Formula  Space group  System  Method  Energy relative to the unstrained cell [meV/atom]  Mean in-plane stress, positive in tension [GPa]
Cs2HfI6  Fm-3m  +3% biaxial strain in the (110) plane  r2SCAN  4.807  0.520
tetragonal perovskite BaTiO3  -  +1% biaxial strain in the (001) plane, other dimensions held  PBEsol  2.928  3.894